Calculations on gaseous SeO2Br⁻ (singlet, anion of: bromodioxoselenium) with ωB97X-D3(BJ) yield a harmonic wavenumber (mode 1 of 6 in ascending order) of 143 cm-1, a harmonic wavenumber (mode 2 of 6 in ascending order) of 162 cm-1, a harmonic wavenumber (mode 3 of 6 in ascending order) of 265 cm-1, a harmonic wavenumber (mode 4 of 6 in ascending order) of 395 cm-1, a harmonic wavenumber (mode 5 of 6 in ascending order) of 974 cm-1 and a harmonic wavenumber (mode 6 of 6 in ascending order) of 994 cm-1.
With harmonic transition-state theory on RPBE//rev-vdW-DF2, we obtain for the reaction Ru(EtCp)2* + O* → Ru(cyclo[C(CHCH3)CHCHCHCH])(EtCp)* + OH* on Ru(0001) precovered with 7.5 O per nm² (surface cell area 1.59 nm²) (remark: may be too fast, as any rise to the separated fragments isn't counted) a log10 of the forward rate constant in s⁻¹ (200 °C, per site at unit coverages) of -7.6, a log10 of the forward rate constant in s⁻¹ (300 °C, per site at unit coverages) of -3.9 and a log10 of the forward rate constant in s⁻¹ (400 °C, per site at unit coverages) of -1.4.
Calculations on a Si atom (bonded to F and 3 C) of intact adsorbed SiMe3F on bare Si(100) in the p(2×2) buckled-dimer reconstruction (surface coverage 0.85 nm⁻²) with r2SCAN on r2SCAN+rVV10 geometries (remark: at best metastable, as a reacted form is lower; less sure, as electrons probably drifted into a level that the hole pulls down) yield a Bader charge of Si (with the core hole, counting its charge) of 2.08 e and an adsorbate's gain of Bader electrons with the core hole (which overstates the charge transfer) of 0.16.
With HSE06 on r2SCAN geometries, we obtain for a Ga atom (bonded to 5 O; 2.66 Å from the defect) at interstitial H (charge +1; as a hydroxyl; nearest metals Ga at 2.4 Å, Ga at 2.7 Å, In at 2.7 Å, Zn at 2.8 Å and Ga at 2.9 Å) in amorphous InGaZnO_x (In/Ga/Zn molar ratio 2/3/1) (remark: such values missed their lab check; a learned potential made the glass) a quadrupole coupling C_Q of ⁷¹Ga of -23.4 MHz.
With r2SCAN+rVV10, we obtain for CH on S's site in free-standing monolayer 1T-SnS2 (remark: not checked against measurements) a formation energy when neutral (from graphite, H2 gas and α-S) of 3.41 eV.
With hybrid DFT (HSE06), we obtain for O_i in an amorphous-Al2O3 stack bounded by Mo(110) electrodes, with 6.2 more O atoms per nm² (site 6.2 Å from the electrode's outer plane (interface 1, in a-Al2O3), 8.9×10¹³ /cm²) (remark: one site in one model; includes a wider rearrangement of the stack; a lone defect's would differ; only one void was searched; not checked against measurements) a formation energy at the electrode's Fermi level (against O2 molecules) of -3.22 eV.
Calculations on CCCC adsorption on Ru/Si-terminated CsCl-type RuSi(110) with RPBE//rev-vdW-DF2 (remark: the same calculation in rev-vdW-DF2 missed its lab check; the surface itself rearranges) yield a formation energy (against CH4(g) and H2(g)) of 9.68 eV.
With ωB97X-D3(BJ), we obtain for gaseous InCl2I⁻ (doublet, anion of: dichloroiodoindium) a harmonic wavenumber (mode 1 of 6 in ascending order) of 62 cm-1, a harmonic wavenumber (mode 2 of 6 in ascending order) of 74 cm-1, a harmonic wavenumber (mode 3 of 6 in ascending order) of 97 cm-1, a harmonic wavenumber (mode 4 of 6 in ascending order) of 178 cm-1, a harmonic wavenumber (mode 5 of 6 in ascending order) of 294 cm-1 and a harmonic wavenumber (mode 6 of 6 in ascending order) of 296 cm-1.
Calculations on the reaction SiN(CH3)2* → N(CH3)2* + Si* on W(110) with harmonic transition-state theory on RPBE//rev-vdW-DF2 yield a log10 of the forward rate constant in s⁻¹ (200 °C) of 2.5, a log10 of the forward rate constant in s⁻¹ (300 °C) of 4.1, a log10 of the forward rate constant in s⁻¹ (400 °C) of 5.3 and a log10 of the backward rate constant in s⁻¹ (300 °C, per site at unit coverages) of 7.0.
With DFT (r2SCAN), we obtain for tetragonal (P42/nmc) ZrO2 with Sr on 6.25% of the cation sites and compensating vacancies on 3.12% of the O sites, with the dopants filling adjacent cation planes in turn, normal to the polar phase's c axis (stress-free, Zr30Sr2O62 cell) (remark: not checked against measurements; the tetragonal cell is distorted, and is tetragonal only on average) a mean optical permittivity of 4.93.
With r2SCAN+rVV10, we obtain for CdMe2 adsorbed on α-cristobalite SiO2(101) with 4.9 single silanols per nm² (coverage 0.61 per nm², intact) a net Bader charge on the adsorbate of 0.03 e and a vacuum level shift on adsorption of -0.10 eV.
Calculations on an isolated pair of neutral I and Os atoms (lowest electronic state found, spin-unrestricted) with scalar-relativistic r2SCAN yield a net number of unpaired spins (1.6 Å apart) of 3, a net number of unpaired spins (1.8 Å apart) of 3, a net number of unpaired spins (2 Å apart) of 3, a net number of unpaired spins (2.2 Å apart) of 3 and a net number of unpaired spins (2.4 Å apart) of 3.